Calculated properties

transition-state theory on rev-vdW-DF2//r²SCAN+rVV10 run on α-cristobalite SiO2(101) with 4.9 single silanols per nm², reaction Al-O-H* + SiCl4 → Al-O-SiCl3* + HCl (next cycle's ligand exchange; following O-H* + AlMe3 → O-AlMe2* + CH4 and then O-AlMe2* + H2O → O-AlMe(OH)* + CH4 and then O-AlMe(OH)* + H2O → O-Al(OH)2* + CH4; the grafted Al is bonded to one O and one OH of the surface), 1.63 nm² cell (remark: r2SCAN+rVV10 missed its lab check on barriers; a barrierless path may exist; the starting surface has a lower form) finished: log_10 r for barrier crossing from the gas phase (r in s⁻¹ per unoccupied site, p = 1 Torr, T = 100 °C) = 2.2, log_10 r for barrier crossing from the gas phase (r in s⁻¹ per unoccupied site, p = 1 Torr, T = 200 °C) = 1.9, log_10 r for barrier crossing from the gas phase (r in s⁻¹ per unoccupied site, p = 1 Torr, T = 300 °C) = 1.8, log_10 r for barrier crossing from the gas phase (r in s⁻¹ per unoccupied site, p = 1 Torr, T = 400 °C) = 1.7, decadic logarithm of the unimolecular rate constant (s⁻¹) for reaction of the adsorbed complex at 100 °C = 7.6, decadic logarithm of the unimolecular rate constant (s⁻¹) for reaction of the adsorbed complex at 200 °C = 8.4
transition-state theory on HSE06-D3(BJ)//r²SCAN+rVV10 run on Si3N4 (amorphous, surface F: 4.3 nm⁻², surface NH: 4.3 nm⁻²), etch step (*N)2(*NH)SiF + COF2(g) → (*N)2SiF2 + *NH(COF) (COF2 breaking the Si-N back bond (to *NH)), at the Si that starts bonded to F at 1.59, N at 1.69, N at 1.80 and N at 1.84 Å, whose 1.69 Å bond breaks, 1.16 nm² cell (remark: r2SCAN+rVV10 missed its lab check on barriers; its edge-sharing tetrahedra may be unusually reactive; one patch of a glass that a learned potential made; one site of one small amorphous model; the path runs on past a lower adduct; the surface is metastable, as it has a lower form) finished: common logarithm of the rate in s⁻¹ per empty site for crossing the barrier from the gas at 1 Torr and 25 °C = -28.4, common logarithm of the rate in s⁻¹ per empty site for crossing the barrier from the gas at 1 Torr and 250 °C = -16.1, common logarithm of the rate in s⁻¹ per empty site for crossing the barrier from the gas at 1 Torr and 600 °C = -9.3, decadic logarithm of the barrier-crossing rate constant in s⁻¹ from the adsorbed state at 25 °C = -23.1, decadic logarithm of the barrier-crossing rate constant in s⁻¹ from the adsorbed state at 250 °C = -8.6, decadic logarithm of the barrier-crossing rate constant in s⁻¹ from the adsorbed state at 600 °C = -1.0
transition-state theory on ωB97M-V//r²SCAN+rVV10 with a CCSD(T) cluster correction run on Ge(100)-(2×1) slab, one SH plus one H per dimer, every SH on the same row side, etch step (*Ge)2(*GeH)Ge(SH) + H2O(g) → (*Ge)2(*GeH)Ge(OH) + H2S(g) (H2O replacing SH), at a site where one Ge atom starts bonded to S at 2.26, Ge at 2.45, Ge at 2.46, Ge at 2.50 Å, 1.28 nm² cell (remark: r2SCAN+rVV10 missed its lab check on barriers) finished: log10 of the pseudo-first-order rate constant in s⁻¹ per free site, from the gas at 1 Torr and 25 °C = -15.7, log10 of the pseudo-first-order rate constant in s⁻¹ per free site, from the gas at 1 Torr and 250 °C = -8.2, log10 of the pseudo-first-order rate constant in s⁻¹ per free site, from the gas at 1 Torr and 600 °C = -4.1, common logarithm of the elementary-step rate constant in s⁻¹ at 25 °C, referenced to the adsorbed state = -11.4, common logarithm of the elementary-step rate constant in s⁻¹ at 250 °C, referenced to the adsorbed state = -1.5, common logarithm of the elementary-step rate constant in s⁻¹ at 600 °C, referenced to the adsorbed state = 3.7
transition-state theory on r²SCAN+rVV10 run on bare Si(001) slab with 2×1 surface periodicity, reaction H2O(g) → OH* + H* (dissociative adsorption) at facing atoms of two dimer rows (bare Si and bare Si), 2.36 nm² cell (remark: this method missed its lab check on barriers; a state with two lone dangling bonds may have a lower, spin-polarized form) finished: log_10 r for barrier crossing from the gas phase (r in s⁻¹ per unoccupied site, p = 1 Torr, T = 400 °C) = 3.9, log_10 r for barrier crossing from the gas phase (r in s⁻¹ per unoccupied site, p = 1 Torr, T = 600 °C) = 3.6, log_10 r for barrier crossing from the gas phase (r in s⁻¹ per unoccupied site, p = 1 Torr, T = 800 °C) = 3.5, log_10 r for barrier crossing from the gas phase (r in s⁻¹ per unoccupied site, p = 1 Torr, T = 1000 °C) = 3.4, decadic logarithm of the unimolecular rate constant (s⁻¹) for reaction of the adsorbed complex at 400 °C = 7.8, decadic logarithm of the unimolecular rate constant (s⁻¹) for reaction of the adsorbed complex at 600 °C = 9.0